Simulation summary

Crystal & Symmetry & Case & Theory & DOS within ~0.2 eV of EF [states/eV per atom] \\
\hline
TiZrSSe3 & P3m1 & on the lattice of TiPtSSe3 & rVV10 & 0.245 \\